Compound	Space group	Functional	Density of electronic states g(E) within roughly 0.4 eV on either side of the Fermi level [states/eV per atom]
SnPt3S4Se4	P3m1	rev-vdW-DF2	0.197